Simulation summary

Crystal & Space group & Case & Functional & Remark & Result \\
\hline
Mg2PbTi & C2/m & - & DFT-HSE06 & - & density of states within about 0.4 eV of the Fermi energy 0.453 states/eV per atom \\
NNi2Si2Sr & Fmmm & - & vdW-DF3-opt1 & - & density of states within about 0.4 eV of the Fermi energy 0.353 states/eV per atom \\
LiS5Se3 & P1 & - & HSEsol & - & density of states within about 0.4 eV of the Fermi energy 0.238 states/eV per atom \\
HfTaSe4 & C2/m & - & r2SCAN+D3(BJ) & - & density of states within about 0.4 eV of the Fermi energy 0.339 states/eV per atom \\
TiZn & P4/mmm & - & PBEsol+SOC & - & density of states within about 0.4 eV of the Fermi energy 1.031 states/eV per atom; maximum spin magnetic moment on a single atom 0.177 μ_B; maximum magnitude of the site-projected orbital moment 0.003 μ_B \\
AlRu & R-3m & - & BEEF-vdW & - & density of states within about 0.4 eV of the Fermi energy 0.821 states/eV per atom \\
ordered SnS0.5Se1.25Te0.25 & P3m1 & - & DFT (LDA) & - & density of states within about 0.4 eV of the Fermi energy 0.202 states/eV per atom \\
Ta6VCr2Co3 & Immm & - & optB86b-vdW & - & density of states within about 0.4 eV of the Fermi energy 0.838 states/eV per atom; spin polarization near the Fermi level 19.13 %; maximum spin magnetic moment on a single atom 0.855 μ_B \\
ordered GeS0.75Se0.75Te0.5 & P3m1 & on the lattice of Sn4S3Se3Te2 & r2SCAN+rVV10 & - & density of states within about 0.4 eV of the Fermi energy 0.364 states/eV per atom \\
MgO4Sn3 & Cmcm & on the lattice of MgZn3O4 & DFT-r2SCAN & - & density of states within about 0.4 eV of the Fermi energy 0.197 states/eV per atom \\
F8InPt2 & C2/m & +3% biaxial strain in the (010) plane, other dimensions held & MS-B86bl & - & density of states within about 0.4 eV of the Fermi energy 0.223 states/eV per atom \\
ordered NbS1.75Se0.25 & Cm & - & rev-vdW-DF2 & - & density of states within about 0.4 eV of the Fermi energy 0.686 states/eV per atom \\
CrN4Ti3 & Pm-3m & - & PBEsol+SOC & - & density of states within about 0.4 eV of the Fermi energy 0.429 states/eV per atom; maximum spin magnetic moment on a single atom 2.291 μ_B; maximum magnitude of the site-projected orbital moment 0.026 μ_B \\
HfTiTe6 & Pm & - & HSE12s+SOC & - & density of states within about 0.4 eV of the Fermi energy 0.232 states/eV per atom \\
ordered Zr2.5Ti0.5Sn & I4/mmm & - & HISS & - & density of states within about 0.4 eV of the Fermi energy 0.810 states/eV per atom \\
AgAlSr2 & C2 & - & DFT-HSE06 & - & density of states within about 0.4 eV of the Fermi energy 0.640 states/eV per atom \\
CaCu2O3 & Pmmn & - & optB88-vdW & - & density of states within about 0.4 eV of the Fermi energy 0.304 states/eV per atom \\
Au6NbTa2 & R-3m & - & BEEF-vdW & - & density of states within about 0.4 eV of the Fermi energy 0.398 states/eV per atom; ω_max(Γ) of the simulation cell 170.8 cm-1; ΔH_mix relative to NbAu2 (P6/mmm) and TaAu2 (P6/mmm) -1.240 meV atom⁻¹ \\
CrCu2ScN & P4/mmm & - & GAM & - & density of states within about 0.4 eV of the Fermi energy 0.747 states/eV per atom; spin polarization near the Fermi level 3.71 % \\
PtSe6SnTi & R3 & - & rVV10 & - & density of states within about 0.4 eV of the Fermi energy 0.426 states/eV per atom; ω_max(Γ) of the simulation cell 214.9 cm-1 \\
Ti2PtNiSi2 & Pmn21 & - & DFT-r2SCAN & doubtful: the average over energy may be far from the value at the Fermi level itself, and can even change the other way & density of states within about 0.4 eV of the Fermi energy 0.421 states/eV per atom \\
MoN3Ta2 & P-62c & - & DFT-PBEsol & - & density of states within about 0.4 eV of the Fermi energy 0.394 states/eV per atom; G_VRH 140.9 GPa; Hill Young's modulus EH 368.8 GPa; second-order elastic constant C11 475.2 GPa; second-order elastic constant C12 263.2 GPa; second-order elastic constant C13 200.9 GPa \\
V9TiRe2 & Cmmm & - & DFT-r2SCAN & - & density of states within about 0.4 eV of the Fermi energy 1.235 states/eV per atom; G_VRH 52.36 GPa; Hill Young's modulus EH 145.4 GPa; ω_max(Γ) of the simulation cell 298.7 cm-1; ΔH_mix relative to V3Re (P4/mmm) and V3Ti (P4/mmm) -0.877 meV atom⁻¹; ν (Hill average) 0.388 \\
BaO8Pt4 & R-3m & - & PBEsol+SOC & doubtful: a missing or small moment may come from starting with too little spin, or none & density of states within about 0.4 eV of the Fermi energy 0.680 states/eV per atom \\
As2BaIr2 & I4/mmm & - & DFT (LDA) & - & density of states within about 0.4 eV of the Fermi energy 0.500 states/eV per atom \\
ReS8Sn2Ti & C2/m & - & DFT-PBEsol & - & density of states within about 0.4 eV of the Fermi energy 0.468 states/eV per atom; G_VRH 22.19 GPa; Hill Young's modulus EH 55.42 GPa; ν (Hill average) 0.249; speed of sound (longitudinal, polycrystalline) 3.769 km/s; isotropic aggregate VS 2.179 km/s \\
Al8AuPt3 & Pm-3m & - & r2SCAN+rVV10 & - & density of states within about 0.4 eV of the Fermi energy 0.352 states/eV per atom \\
Ba2MgCa & Imm2 & - & DFT-r2SCAN & - & density of states within about 0.4 eV of the Fermi energy 0.929 states/eV per atom; ω_max(Γ) of the simulation cell 135.3 cm-1 \\
Ti8Si5C & I-4 & - & DFT-r2SCAN & - & density of states within about 0.4 eV of the Fermi energy 0.629 states/eV per atom \\
N3RuTaV & P3 & - & MS2 & - & density of states within about 0.4 eV of the Fermi energy 0.496 states/eV per atom \\
L12 CrPd3 & - & - & MS0 & - & density of states within about 0.4 eV of the Fermi energy 1.037 states/eV per atom; maximum spin magnetic moment on a single atom 3.351 μ_B \\
ordered Sc3Au2Al0.5In0.5 & I4/mmm & - & DFT-r2SCAN & - & density of states within about 0.4 eV of the Fermi energy 0.647 states/eV per atom \\